First-principles data

formula	symmetry	theory	remark	dilute-limit residual resistivity increase per at.% of excess Ta, off-stoichiometry accommodated by vacancies on the Si sublattice [μΩ-cm]
ditantalum silicide	I4/mcm	r2SCAN + defect scattering theory	not checked against measurements; this defect holds the excess only below a site fraction of about 4e-07 at 400 °C; spin-orbit coupling would change it	45.0